DFT results

reduced-density amorphous InGaZnO4 (ρ = 5.24 g cm⁻³), In atom (bonded to 6 O; 3.52 Å from the defect) at an O vacancy (charge 0; the missing O was bonded to 1 In, 1 Ga and 1 Zn; nearest metals Ga at 1.4 Å, Zn at 1.8 Å, In at 2.2 Å, Zn at 3.0 Å and In at 3.5 Å) | DFT-r2SCAN (remark: not checked against measurements; a learned potential made the glass; with the core hole its sign may differ) | initial-state In 1s binding energy relative to the average for indium in the defect-free film: -0.27 eV | initial-state In 1s core-level binding energy shift relative to the same atom in the defect-free structure: -0.05 eV
(133) twin interface in TiSi2 (C54 structure), with a the shortest axis and c the longest | DFT-PBEsol (remark: not checked against measurements) | grain boundary formation energy: 0.600 J m-2
gaseous Zr(NMe2)(OH)3, name: (dimethylamido)trihydroxozirconium | binary-encounter-Bethe (BEB) theory on Hartree-Fock orbitals with an ωB97M-V threshold (remark: not checked against measurements; Hartree-Fock's electronic state may differ from DFT's) | σ_max (total electron-impact ionization): 17.1 Å² | energy of the electron-impact ionisation cross-section maximum: 84 eV
amorphous HfO2 with 6.7 OH per nm², intact adsorbed HF, coverage 0.84 per nm² | r2SCAN on r2SCAN+rVV10 geometries (remark: one small patch, and a learned potential made the glass; partly dissociated, with a bond stretched by over 18%; at best metastable, as a reacted form is lower) | ΔE_vac relative to the adsorbate-free surface: 0.35 eV